| Compound | Symmetry | Case | Theory | Remark | Valence band maximum below the vacuum level [eV] |
|---|---|---|---|---|---|
| monoclinic BiSbSe2Te | P21/m | sheet, 1L nanosheet | r2SCAN+D3(BJ) | - | 5.85 |
| AlPS4 | C2/m | sheet, 3 layers | r2SCAN+D4 | - | 6.39 |
| cubic AtH4N(110) slab | P-43m | 9.2 Å thick film | PBEsol | - | 4.84 |
| monoclinic S4SnZr | C2/m | sheet, thickness of 2 layers | r2SCAN+rVV10 | - | 6.96 |
| GaIn3SSe3 | - | substitutional Zn impurity at the Ga site (Zn_Ga) (next to 1 In, 1 S and 2 Se) in a sheet, 1 of 4 replaced | r2SCAN | - | 5.98 |
| Ba2SrS3 | - | (100) film, about 11 Å thick ({110} on the underlying cubic axes), with Ca for the outermost Ba | PBEsol | - | 4.29 |
| CaZnPH | R-3m | (11-20) surface, 9.9 Å film | LDA | - | 3.86 |
| tetragonal CuGaO3SSr2(100) slab | P4/nmm | 9.6 Å thick film | HSE12 | - | 3.78 |
| tetragonal cesium strontium chloride(100) slab | - | 3.9 Å thick film | MS1 | - | 6.57 |
| CsY2TlSe4 | P-6m2 | (11-20) surface, 6.2 Å film | PBEsol | - | 4.06 |
| rhombohedral Al2Ga2NP3(11-20) slab | R3m | 3.7 Å thick film | HSE06 | - | 6.32 |
| tetragonal AlAsGa4P4(100) slab | I-4m2 | 5.8 Å thick film | r2SCAN | - | 5.53 |
| monoclinic NaRbS2Zn(001) slab | C2/c | 10.6 Å thick film | HSE06 | - | 5.06 |
| CsK2At3 | P-3m1 | (10-10) surface, 13.5 Å film | PBEsol | - | 4.46 |
| Sr2OsH6 | Fm-3m | (110) surface, 8.0 Å film | PBEsol | - | 3.81 |
| BaPbHgO2Br2 | Cm | (010) surface, 4.1 Å film | r2SCAN | - | 6.17 |
| monoclinic AlGa3N6Sc2(100) slab | C2/m | 4.5 Å thick film | PBEsol | - | 3.23 |
| monoclinic Mo2S5Se5W3 | Cm | sheet, 1L nanosheet | optB88-vdW | doubtful | 5.80 |
| rhombohedral lutetium oxide(10-11) slab | R-3c | 9.2 Å thick film | N12 | - | 4.87 |
| Mg2ZnSSe2 | Cmc21 | (100) surface, 6.2 Å film | r2SCAN | - | 6.02 |
| In2ZrF6 | C2/m | (010) surface, 3.9 Å film | HSE06 | - | 7.55 |
| tetragonal ordered Ga0.2Al0.8N(100) slab | I-4 | 10.4 Å thick film | r2SCAN | - | 5.89 |
| orthorhombic Pb4Se2SnTe3(010) slab | Imm2 | 12.6 Å thick film | PBEsol | - | 4.36 |
| orthorhombic ZnSnN2 | Pna21 | (010) surface, 10.1 Å film | PBEsol | - | 5.53 |
| trigonal Cd2MgSe2Te(11-20) slab | P3m1 | 8.7 Å thick film | WC | - | 5.66 |
| Ba2BiSbO6 | C2/m | (010) surface, 6.0 Å film | HSE06 | - | 6.07 |
| trigonal MgSSe2Zn2(11-20) slab | P3m1 | 4.0 Å thick film | HSE06 | - | 6.64 |
| Bi2Sb2S3Se3 | - | neutral Se vacancy (next to 3 Bi and 2 Sb) in a sheet, 30-atom cell | PBEsol | doubtful: it relaxed to a cell whose proportions differ from the given one's by over 8% | 5.30 |
| tetragonal BrCl5Cs2Os(100) slab | I4mm | 7.3 Å thick film | r2SCAN | - | 5.41 |
| monoclinic ordered WS1.5Te0.5 | P2/m | sheet, thickness of 2 layers | HSE06+D3 | - | 6.09 |
| Rb2CdO2 | Pbcn | (001) surface, 9.4 Å film | PBEsol+D3 | - | 2.88 |
| hexagonal boron nitride | - | sheet, 1L nanosheet | HSEsol | - | 6.65 |